Computed values

Calculations on CuMnGaO₄ (#91) with r2SCAN+U yield a copper 3d occupation number per atom of 9.7, a Cu 3d-band center vs. VBM (occupied states) of -1.32 eV, a manganese 3d occupation number per atom of 4.8, a Mn 3d-band center vs. VBM (occupied states) of -5.13 eV, a gallium 4s occupation number per atom of 0.5 and a Ga 4s-band center vs. VBM (occupied states) of -7.30 eV.